Simulation summary

A neutral Li interstitial in ScInN2 (Pmmm) (24-atom cell, from the pure elements) was studied in PET-OMAD-S (machine-learned potential), where its formation energy equals 1.85 eV.

LaCe2Fe3Ge9 (Fmm2, no. 42) was studied in vdW-DF2 (remark: doubtful: the average over energy may be far from the value at the Fermi level itself, and can even change the other way), where its near-Fermi-level density of states (DOS, window half-width ≈ 0.4 eV) equals 1.445 states/eV per atom.

The V_N (q = 0) defect (site 2 of 2) in Ga3N2P (R3, no. 146) (24-atom supercell, elemental reference states) was studied in MS1 (remark: doubtful: it includes the strain energy of another functional's geometry), where its formation energy equals 1.93 eV.

NaCrF6 (Fm-3m, no. 225) was studied in v2-sregTM (remark: doubtful: the run may have ended in a false, metastable or unconverged electronic or spin state), where its near-Fermi-level density of states (DOS, window half-width ≈ 0.4 eV) equals 0.516 states/eV per atom.

Within AM05, Y4CoNi2Ga (Pmm2, no. 25) (remark: doubtful: it includes the strain energy of another functional's geometry) is found to have a formation energy of -0.38 eV per atom.

The (10-10) surface of Sc2Te3 (R-3) (8.1 Å film) was studied in DFT (PBEsol), where its electron affinity χ equals 4.62 eV.

Within MACE-MPA-0 (machine-learned potential), the V_C (q = 0) defect in Ti3PtC2 (P63/mmc, no. 194) (48-atom supercell, elemental reference states) is found to have a formation energy of 2.07 eV.

MnB2TiO6 (R-3, no. 148) was studied in DFT (PBEsol), where its bulk modulus B equals 149 GPa.